Simulation summary

1. Mn2NiO8 (P-3), sheet, number of layers: 3: PBEsol+DMFT largest local d moment surviving at long times in the paramagnet 1.549 μB, largest unscreened (instantaneous) d-shell local moment 1.767 μB